triclinic Ag7Al4Hg (space group P1), near configuration / r²SCAN / d_min(Hg–Hg): 2.992 angstrom
orthorhombic Al5Hf3HgNb6 (space group Cmmm), near configuration / r²SCAN / d_min(Hg–Hg): 2.699 angstrom
triclinic As10B23Hg2P10Sb5 (space group P1), near configuration / r²SCAN / d_min(Hg–Hg): 2.893 angstrom